DFT results

AgPt2BiO4 (I4/mmm); PBEsol; lattice parameter along the a axis 4.098 angstrom; cell parameter along the c axis 13.02 angstrom; density 11.72 g/cm^3; avg. NN distance rNN 2.049 angstrom
Tl2SbBi (P4/mmm), on the lattice of In2SbBi; LDA; density of states N(E) averaged over approximately EF ± 0.2 eV 0.489 states/eV per atom